Computed values

(2×1)-reconstructed Si(100) surface with one NH2/H pair on every dimer and all NH2 on the same side of the row, etch step (*Si)2(*SiH)Si(NH2) + HF(g) + H2O(g) → (*Si)2SiF(NH2) + *SiH2 + H2O(g) (HF breaking the Si-Si dimer bond, with H2O as the proton's relay), 1.18 nm² cell by HSE06-D3(BJ)//r2SCAN+rVV10 with a ωB97M-V cluster correction (remark: not checked against measurements) -> E(slab with both reactants co-adsorbed) − E(slab) − ΣE(isolated molecules) -1.24 eV, E_rxn (non-interacting products minus non-interacting reactants) -1.63 eV, ΔE (separated reactants → adsorbed products) -2.01 eV, desorption energy of the gas-phase product 0.37 eV